DFT results

Task: estimate the HSE06 result for the calcium gallium oxide Ca6Ga2O [P21/c].
Answer: computed gap of one spin 0.84 eV

Q: What does r²SCAN give for intermetallic YAgAu2 [Pmmn]?
A: The volume is 20 Å³/atom.

Task: estimate the r²SCAN result for Ti4ZnGe7 [I-4m2].
Answer: unscreened plasma energy of free electrons 2.68 eV, least unscreened plasma energy over polarisations 1.52 eV, lowest plasmon 17.95 eV, sunlight absorbed by an opaque piece 44 %, daylight through a 10 nm film 16 % and width of hyperbolic range 0.00 eV

Q: What does r²SCAN+rVV10 give for the europium silver antimonide EuAgSb [P63/mmc]?
A: The electrons per atom (filled shells, Eu 5d) is 1.6, the electrons per atom (filled shells, Eu 4f) is 6.9, the band centre from the Fermi level (filled shells, Eu 4f) is -0.33 eV, the electrons per atom (filled shells, Ag 4d) is 9.8, the band centre from the Fermi level (filled shells, Ag 4d) is -5.52 eV and the electrons per atom (filled shells, Sb 5s) is 1.5.

Q: What does r²SCAN give for intermetallic ScNi2Al [P63/mmc]?
A: The electrons per atom (filled shells, Sc 3d) is 2.0, the band centre from the Fermi level (filled shells, Sc 3d) is -2.32 eV, the electrons per atom (filled shells, Ni 3d) is 8.9, the band centre from the Fermi level (filled shells, Ni 3d) is -1.99 eV, the electrons per atom (filled shells, Al 3p) is 2.6 and the band centre from the Fermi level (filled shells, Al 3p) is -2.93 eV.

Task: estimate the r²SCAN result for the cesium rubidium copper arsenide CsRbCuAs [Ama2].
Answer: r2SCAN gap without the coupling 1.44 eV

Task: estimate the r²SCAN+rVV10 result for the zirconium titanium telluride ZrTi2Te4 [C2/m].
Answer: elastic constant (C11) 107 GPa, elastic constant (C12) 31.8 GPa, elastic constant (C13) 27.0 GPa, elastic constant (C22) 90.8 GPa, elastic constant (C23) 32.0 GPa and elastic constant (C33) 125 GPa

Task: estimate the r²SCAN result for Nb5Se2S2 [C2/m].
Answer: reflectance (450 nm) 49 %, reflectance (550 nm) 50 %, reflectance (633 nm) 53 % and reflectance (650 nm) 54 %

Q: What does r²SCAN give for the vanadium sulfide V5S6 [P-31c]?
A: The bulk over shear modulus is 1.35, the longitudinal sound speed is 6.62 km/s, the transverse sound speed is 4.04 km/s, the mean sound speed is 4.46 km/s, the Debye temperature is 524 K and the minimum lattice thermal conductivity is 1.3 W/(m K).

Task: estimate the r²SCAN shifted to the HSE06 gap result for the praseodymium samarium nitride Pr2SmN3 [P-3m1].
Answer: refractive index at long wavelengths 3.79, electronic permittivity 14.3, refractive index at 589 nm 2.68, birefringence at long wavelengths 0.022, birefringence at 589 nm 0.007 and onset of direct absorption at 1 per μm 0.69 eV

Q: What does r²SCAN+U+rVV10 shifted to the HSE06 gap give for Li2MnGeBr6 [R3]?
A: The refractive index at long wavelengths is 2.12, the electronic permittivity is 4.48, the refractive index at 589 nm is 2.21, the birefringence at long wavelengths is 0.001, the birefringence at 589 nm is 0.004 and the Abbe number is 16.

Q: What does r²SCAN+rVV10 give for Fr3Cl2F [P-3m1]?
A: The electron effective mass is 0.35 m_e.

Q: What does r²SCAN shifted to the HSE06 gap give for SrCa6O(PO4)4 [R-3m]?
A: The refractive index at long wavelengths is 1.68, the electronic permittivity is 2.81, the refractive index at 589 nm is 1.69, the birefringence at long wavelengths is 0.007, the birefringence at 589 nm is 0.007 and the Abbe number is 67.

Task: estimate the r²SCAN result for ThCr2Si2-type BaCo2As2 [I4/mmm].
Answer: quadrupole coupling size (Co) 17.7 MHz, highest NQR line (Co) 3.49 MHz, field gradient Vzz (As) -0.87 ×10²¹ V/m², field gradient's asymmetry (As) 0.58, quadrupole coupling size (As) 6.52 MHz and highest NQR line (As) 3.44 MHz

Q: What does r²SCAN give for the strontium manganese boride SrMn2B6 [Immm]?
A: The nearest neighbours (B–B) is 1.78 Å, the nearest neighbours (Mn–B) is 2.17 Å and the nearest neighbours (Sr–B) is 2.91 Å.

Task: estimate the r²SCAN result for intermetallic TiMo [Amm2].
Answer: colour CIELAB (L*) 80, colour CIELAB (a*) 1, colour CIELAB (b*) 2 and colour CIELAB (C*) 3